Computed values

Formula & System & Functional & Remark & Mean ΔE_rxn from zero up to this coverage [eV] \\
\hline
rearranged form of bare monoclinic ZrO2(001), after replacing 0.9 O per nm² by S & reaction O(surface) + 1/2 S2(g) → S(surface) + 1/2 O2(g), 1.07 nm² cell & r²SCAN+rVV10 & not checked against measurements & 1.30 \\
GaN(0001) with 0.75 ML F (relative to top-layer Ga) and 1.0 HF nm⁻² adsorbed & reaction HF(g) → HF(surface, split or whole), 1.05 nm² cell & rev-vdW-DF2//r²SCAN+rVV10 & not checked against measurements; the polar slab has an unscreened field & -1.05 \\
initially bare α-MoO3(010), after replacing 5.4 O per nm² by S & reaction O(surface) + H2S(g) → S(surface) + H2O(g), 1.29 nm² cell & (RPA+rSE)@PBEsol//r²SCAN+rVV10 & not checked against measurements; rSE may overbind here; the slab may be too thin & 0.00 \\
Pd(100) surface carrying 19.8 adsorbed chlorine atoms per nm², with no termination before adsorption & reaction HCl(g) → Cl(surface) + 1/2 H2(g), 1.21 nm² cell & rev-vdW-DF2//r²SCAN+rVV10 & r2SCAN+rVV10 missed its lab check; a rebuilt layer, which a real surface needn't reach; its electronic state is in doubt; r2SCAN+rVV10's magnetism here may be an artefact & -0.24 \\